Simulation summary

compound, symmetry, case, functional, surface energy [J/m²]
ScNbP, Pnma, (102) surface, r2SCAN, 2.0